When NiPtO4 in P-3m1 (-1% uniaxial strain along [0001]) is calculated with r2SCAN+SOC, the hole mass (harmonic mean over directions) is 2.646 m_e.

We ran HSE06 hybrid DFT on InGaF6 in R-3 (remark: doubtful) and found that its hole mass (harmonic mean over directions) is 3.984 m_e.

When Be8CoIrAl2 in P-4m2 (-0.5% uniaxial strain along [100]) is calculated with r2SCAN meta-GGA, the hole mass (harmonic mean over directions) is 0.296 m_e, the energy relative to the unstrained cell is 0.303 meV/atom and the uniaxial stress, positive in tension is -2.038 GPa.

We ran r2SCAN+D3(BJ) on CB4Cl6O in R3m (+4.5% [11-20]/[0001] shear strain) (remark: doubtful: the result may have an error that comes from the set-up or the analysis) and found that its hole mass (harmonic mean over directions) is 3.864 m_e.